Calculated properties

Crystal, Symmetry, Case, Functional, Result
ordered Cd0.2Hg0.8Se0.6Te0.4, Imm2, "+1.6% biaxial strain in the (001) plane, other dimensions held", PBEsol, minimum optical phonon frequency ω_min at the Γ point (imaginary modes negative) 19.84 cm^-1
Ir2NiPt, Pmmm, -, PBEsol, bulk elastic modulus 323 GPa